{"formula": "ScRhZn4", "sg": "F-43m", "case": "W substituting for Sc, 1 in 4", "xc": "DD-r2SCANH", "net spin magnetisation per cell [μB]": 3, "largest single-site spin moment (m_max) [μB]": 1.774}
{"formula": "In2Ga4Te5Se", "case": "As substituting for Te (As_Te) (site 3 of 5) in a sheet, 1 in 15", "xc": "r2SCAN meta-GGA", "remark": "doubtful", "net spin magnetisation per cell [μB]": 0.500, "largest single-site spin moment (m_max) [μB]": 0.064}